Q: What does GGA-PBEsol give for the Au_Ag defect (site 1 of 4) in monoclinic Ag5Al7 intermetallic (space group Pm) (1/10 substitution)?
A: The substitution energy is -0.6 eV.

Task: estimate the SevenNet-0 (machine-learned potential) result for the As_Te defect (site 2 of 3) in triclinic Pb6SSe2Te3 (space group P1) (1/6 substitution).
Answer: substitution energy 0.9 eV

Task: estimate the PET-MAD-S 1.6 (machine-learned potential) result for I substituting for Te (site 4 of 5) in HfSeTe (space group Cm) (1 in 10) (remark: doubtful: it includes the strain energy of another functional's geometry).
Answer: substitution energy -0.4 eV

Q: What does GGA-PBEsol give for the Al_Sn defect in monoclinic lanthanum tin oxide La5Sn2O12 (space group C2/m) (1/4 substitution)?
A: The substitution energy is -1.2 eV.

Task: estimate the LDA result for Ga substituting for Al in V7Al (space group R-3m) (1 in 4) (remark: doubtful: it includes the strain energy of another functional's geometry).
Answer: substitution energy -0.1 eV

Task: estimate the GAM result for the As_S defect in monoclinic radium sulfide RaS2 (space group C2/c) (1/16 substitution) (remark: doubtful: it includes the strain energy of another functional's geometry).
Answer: substitution energy 1.7 eV

Task: estimate the r²SCAN result for the Sn_W defect in monoclinic barium tungstate (BaWO4) (space group C2/c) (1/4 substitution).
Answer: substitution energy 8.1 eV

Q: What does r²SCAN give for the In_Si defect in trigonal zirconium iron silicide Zr6FeSi2 (space group P31m) (1/6 substitution)?
A: The substitution energy is 1.3 eV.

Q: What does r²SCAN+D3(BJ) give for Te substituting for Se (site 3 of 3) in TiSe3 (space group P21/m) (1 in 24)?
A: The substitution energy is 0.8 eV.

Q: What does PET-OMat-S (machine-learned potential) give for the Te_Se defect (site 2 of 3) in hexagonal lanthanum manganese gallium selenide La3MnGaSe7 (space group P63) (1/28 substitution) (remark: not the ground state)?
A: The substitution energy is 0.8 eV.

Task: estimate the SCAN+rVV10 result for the Ga_Cd defect (next to 1 S and 3 Te) in monoclinic Zn5Cd3S2Te6 (space group Cm) (1/6 substitution) (remark: doubtful: it includes the strain energy of another functional's geometry).
Answer: substitution energy 0.9 eV

Q: What does HSE give for the Ca_Y defect in cubic strontium yttrium oxide (SrY2O4) (space group Fd-3m) (1/8 substitution)?
A: The substitution energy is 5.2 eV.

Q: What does r²SCAN+D3(BJ)-ATM give for the In_Cu defect in tetragonal copper bismuth oxide (Bi2CuO4) (space group I4/mmm) (1/5 substitution)?
A: The substitution energy is -1.1 eV.

Task: estimate the HSE result for the S_N defect in tetragonal zinc hafnium nitride ZnHfN2 (space group I-42d) (1/16 substitution) (remark: doubtful: it includes the strain energy of another functional's geometry).
Answer: substitution energy 1.5 eV

Q: What does PET-MAD-S 1.6 (machine-learned potential) give for the Cu_Mg defect (11-fold site) in hexagonal Mg3Pt2Sn2 intermetallic (space group P63/mmc) (1/18 substitution)?
A: The substitution energy is 0.5 eV.

Q: What does optB88-vdW give for the Br_Se defect (site 1 of 3) in triclinic W2Nb2S5Se3 (space group P1) (1/6 substitution) (remark: doubtful: it includes the strain energy of another functional's geometry)?
A: The substitution energy is 0.5 eV.

Task: estimate the r²SCAN+SOC result for the As_Bi defect in tetragonal Sc5SnBi4 intermetallic (space group I4/m) (1/12 substitution) (remark: doubtful: it includes the strain energy of another functional's geometry).
Answer: substitution energy -1.3 eV

Q: What does r²SCAN+SOC give for the Pb_Ag defect (13-fold site) in hexagonal Ag2Sn intermetallic (space group P-62m) (1/18 substitution) (remark: doubtful: it includes the strain energy of another functional's geometry)?
A: The substitution energy is 0.5 eV.

Task: estimate the HSE result for the P_S defect in tetragonal beryllium zinc sulfide BeZnS2 (space group P-4m2) (1/16 substitution).
Answer: substitution energy 2.8 eV

Task: estimate the HSE result for Sn substituting for Mg (site 3 of 3) in Mg5Ag6Al (space group C2/m) (1 in 10) (remark: doubtful: it includes the strain energy of another functional's geometry).
Answer: substitution energy 0.5 eV

Q: What does r²SCAN give for Na substituting for Sr in Sr2NiTaO6 (space group I4/m) (1 in 8)?
A: The substitution energy is 4.2 eV.

Q: What does WC give for the Sr_Ba defect (10-fold site) in monoclinic Ba2GeBi2 (space group C2/m) (1/12 substitution) (remark: doubtful: it includes the strain energy of another functional's geometry)?
A: The substitution energy is 0.4 eV.

Q: What does GGA-PBEsol give for the Nb_Ta defect (site 3 of 3) in rhombohedral tantalum tungsten oxide Ta3WO6 (space group R3) (1/12 substitution)?
A: The substitution energy is -0.4 eV.

Q: What does GGA-PBEsol give for the Ti_Zr defect in orthorhombic Zr2Al3 intermetallic (space group Fdd2) (1/12 substitution)?
A: The substitution energy is 0.5 eV.